DFT results

According to r²SCAN, wurtzite CdS (P63mc) with Al on 2.78% of the Cd sites (5.5×10²⁰ cm⁻³) (periodic array of neutral dopants, at the undoped r2SCAN+rVV10 lattice, no spin-orbit coupling) (remark: not checked against measurements) has a Fermi velocity relative to that of the undoped band, corrected for supercell zone folding of 0.99, an unfolded spectral weight at the Fermi wave vector kF of 98 %, an aluminum admixture in the band at the Fermi energy of 0.9 % and a contribution of the replaced host atom to the band at the Fermi surface before doping of 1.3 %. According to rev-vdW-DF2//r2SCAN+rVV10, the reaction N-H* + Co(iPr-amd)2 → N-Co(iPr-amd)* + HiPr-amd (first ligand exchange; iPr-amd = N,N'-diisopropylacetamidinato) on NH₂/NH-terminated β-Si₃N₄(0001) (6.0 NH₂ nm⁻², 6.0 NH nm⁻²) (A = 1.50 nm² per surface cell) (remark: not checked against measurements) has an E_des of the gaseous product of 0.83 eV. At the HISS level, the Se-vacancy pair (Se_As–Vac_As) in GaAs (gallium arsenide) (spin state with total moment 0 μB for defect charge 0 and 1 μB for defect charge -1) (remark: one charge is never the lowest (negative U); the same atoms are lower as another defect; it has rearranged away from the named sites; one vibration describes it poorly; other motions may carry the capture; such barriers missed their lab check, and real ones can be far lower) shows a Marcus barrier for hole capture in charge state -1 of 0.01 eV. At the optB86b-vdW on r2SCAN geometries level, Re diffusion via vacancies in RuSi (ruthenium monosilicide) (space group Pm3̄m, no. 221) (at a Ru lattice site with a paired Ru vacancy, rich limits bounded by the pure elements or by spontaneously forming vacancies, no competing compounds included) (remark: the same calculation in r2SCAN missed its lab check; diffusion in real samples may be far faster) shows an activation energy of diffusion with equilibrium vacancies, Ru-rich of 5.59 eV and an activation energy of diffusion with equilibrium vacancies, Si-rich of 4.99 eV. According to RPBE//r2SCAN+rVV10, the etch reaction 1/2 Y2O3(s) + 3 Htfac(g) → Y(tfac)3(g) + 1.5 H2O(g) (tfac = trifluoroacetylacetonate) of bulk solid phase of Y₂O₃ (space group Ia-3) (remark: only r2SCAN+rVV10 has a lab check's verdict) has an overall reaction energy per removed atom of -0.81 eV. According to r2SCAN-D4/SMD//B3LYP-D4, the aqueous cleavage of the Si-O bond of Si(OH)2-O in the ring Si(OH)2O(SiH2O)2 (a cluster model of strained SiO2) by HF2⁻ with NH4⁺ (with 3 extra water molecules treated explicitly, 1 mol L⁻¹ preassembled etchant, via an associative pathway) (remark: this method missed its lab check; the change with temperature is unreliable) has a decadic logarithm of the Eyring–Polanyi rate per bond in s⁻¹ at 80 °C with the pre-formed etchant complex at 1 mol dm⁻³ of 5.0. At the HSE06 ΔSCF on r2SCAN+rVV10 geometries level, an F atom (in F6W; bonded to W; one of 2 alike) of reacted WF6 (split into F5W (on O and Zn) and F (on Zn)) on wurtzite ZnO(101̄0) face after fluorination to 11.9 F atoms per nm² (surface coverage 0.75 nm⁻²) (remark: its lab check passed, but had no case like this; the surface is metastable, as it has a lower form; other products may be lower; less sure, as electrons probably drifted into a level that the hole pulls down) shows a F 1s binding energy (referenced to the vacuum level of the adsorbate-free surface, calibrated to one measured line) of 692.26 eV. At the B3LYP-D4/C-PCM level, the aqueous reaction of OH⁻ and N(CH₃)₄⁺ with Si(NH₂)₂(OH)-N(SiH₃)₂ (a model cluster for Si3N4) that breaks the Si–N bond (with 3 extra water molecules treated explicitly, 1 mol L⁻¹ preassembled etchant, via an associative pathway) (remark: this method missed its lab check; ωB97M-V's Si-N barriers are far below those from measured etch rates) shows a free energy difference at 25 °C between the two points that fix the ωB97M-V barrier (upper minus lower) of 83.1 kJ mol⁻¹. According to HSE06 on r2SCAN geometries, an O atom (bonded to 4 Zn; 3.16 Å from the defect) at an O vacancy holding one H (charge -1; as H on metal; the missing O was bonded to 1 In and 3 Zn; nearest metals Zn at 1.6 Å, Zn at 1.9 Å, In at 2.1 Å, Zn at 2.5 Å and Zn at 3.1 Å) in amorphous In-Zn-O with In:Zn = 1:5 (remark: such values missed their lab check; a learned potential made the glass; it may ionize in a larger cell; metals trap two of the electrons, and in HSE06 such forms are almost never as stable as charge +1) has a ¹⁷O quadrupolar coupling constant C_Q of 3.26 MHz. According to r2SCAN+rVV10 + harmonic transition-state theory on rescaled rev-vdW-DF2 geometries and vibrations, N diffusion into the Al-terminated NiAl(100) surface (1.5 N/nm², most stable site at depth ≤ 2.15 Å → most stable site at 2.15–4.3 Å depth) (remark: not checked against measurements; run without spin, though it may be magnetic) has a decadic logarithm of the 200 °C rate coefficient in s⁻¹ of 1.9, a decadic logarithm of the 300 °C rate coefficient in s⁻¹ of 3.9 and a decadic logarithm of the 400 °C rate coefficient in s⁻¹ of 5.2. According to r2SCAN ΔSCF, the S-vacancy pair (S_As–Vac_Ga) in CuAu-type In₀.₅Ga₀.₅As (In and Ga in alternate (001) planes (the real alloy is mostly random), charge -2, atom: As with 1 Ga at 2.43 Å and 2 In at 2.59 Å, 2.2 Å from the defect) (remark: such values missed their lab check; one k-point can split like atoms by about 0.3 eV) has an As 3d core-level shift relative to the perfect crystal of -1.01 eV, an initial-state contribution to the As 3d core-level shift relative to the perfect crystal of -0.96 eV and a screening contribution to the As 3d binding-energy shift with respect to the pristine crystal of -0.05 eV. At the HISS level, O-site N (N_O) in rutile germanium dioxide (space group P4₂/mnm, no. 136) (spin state with total moment 1 μB for defect charge 0 and 0 μB for defect charge -1) (remark: such values missed their lab check) shows a Franck–Condon energy EFC in final charge state 0, from the ground-state geometry of initial charge state -1 of 1.29 eV, a Huang-Rhys parameter for charge state 0, from the relaxed geometry of charge state -1 of 23, a 1D effective phonon energy ħΩ, charge 0, 0/-1 CCD of 49 meV, a Franck–Condon energy EFC in final charge state -1, from the ground-state geometry of initial charge state 0 of 1.29 eV, a Huang-Rhys parameter for charge state -1, from the relaxed geometry of charge state 0 of 22 and a 1D effective phonon energy ħΩ, charge -1, 0/-1 CCD of 52 meV.